DFT results

[TASK on r²SCAN geometries] Sn-doped MgZnO2 (Pmc2₁) with 3.12% of the Mg sites replaced by Sn (6.6×10²⁰ cm⁻³), non-SOC calculation, ordered alloy host at its undoped r2SCAN lattice constants, periodic neutral impurity array (remark: not checked against measurements): energy shift upon doping of the lowest component of the split valence band maximum = -0.255 eV, share of the valence-band-edge spectral weight in the lowest split level = 8 %, dopant-induced energy shift of the second-lowest-lying state split from the valence-band edge = -0.006 eV, spectral weight of the second-lowest sublevel of the split valence band edge = 68 %, third-lowest valence band edge sublevel shift on doping = 0.172 eV, share of spectral weight in the third-lowest sublevel of the split VBM = 15 %
[TASK on r²SCAN geometries] cubic SrTiO3 (Pm-3m) containing 6.2×10²⁰ cm⁻³ substitutional Ta on Ti sites (3.7% site fraction), non-SOC calculation, ordered array of neutral impurities, host at its undoped r2SCAN lattice constants (remark: not checked against measurements; forms that distort the whole host were lower): energy shift upon doping of the lowest component of the split valence band maximum = -0.153 eV, share of the valence-band-edge spectral weight in the lowest split level = 13 %, dopant-induced energy shift of the second-lowest-lying state split from the valence-band edge = -0.034 eV, spectral weight of the second-lowest sublevel of the split valence band edge = 87 %
[TASK on r²SCAN geometries] GaAs (F-43m) at 6.25% Ca occupancy of the Ga site (1.4×10²¹ Ca atoms per cm³), non-SOC calculation, ordered array of neutral impurities, host at its undoped r2SCAN lattice constants (remark: not checked against measurements): energy shift upon doping of the lowest component of the split valence band maximum = -0.736 eV, share of the valence-band-edge spectral weight in the lowest split level = 8 %, dopant-induced energy shift of the second-lowest-lying state split from the valence-band edge = 0.095 eV, spectral weight of the second-lowest sublevel of the split valence band edge = 88 %